crystal	space group	method	result
MgPd8Sn2	Immm, no. 71	r²SCAN	unscreened Drude ħω_p 4.97 eV; unscreened plasma energy (minimum over polarisation directions) 4.49 eV; localized surface plasmon resonance quality factor −ε_1/ε_2 at 633 nm 0.35; percentage of solar radiation absorbed by an opaque slab 36 %; visible light transmittance of a 10 nm film 25 %; spectral extent of optical hyperbolicity 0.00 eV
CsCrP2Se5S2	C2	r²SCAN+rVV10	electron effective mass m_n* (density of states) 6.3 m₀; CB effective density of states at 300 K 4e+20 cm^-3; splitting between the lowest CB and the next like-spin CB 0.01 eV; effective mass of holes 2.4 m₀; hole density-of-states effective mass 4.0 m₀; N_v at 300 K 2e+20 cm^-3
La2Ti2O5Se2	C2/m, no. 12	r²SCAN	NN Ti–O separation 1.79 Å; NN La–O separation 2.54 Å; NN La–Se separation 2.98 Å
FrNiO2	C2/m, no. 12	r²SCAN+U	net magnetic moment μ 0.00 μB per atom
LiTaF6 (lithium hexafluorotantalate)	Fm-3m, no. 225	r²SCAN	average QTAIM charge of Li 0.93 e; average QTAIM charge of Ta 3.31 e; average QTAIM charge of F -0.71 e
YSn3	Cmcm	r²SCAN	yttrium 4d density of states at the Fermi energy per eV per yttrium atom 0.43; tin 5s density of states at the Fermi energy per eV per tin atom 0.028; tin 5p density of states at the Fermi energy per eV per tin atom 0.26
Zr2V3Co	Amm2, no. 38	r²SCAN	average volume per atom 15.8 Å³ per atom
LaMg2Al10	Fmmm, no. 69	r²SCAN	average QTAIM charge of La 1.31 e; average QTAIM charge of Mg 1.48 e; average QTAIM charge of Al -0.43 e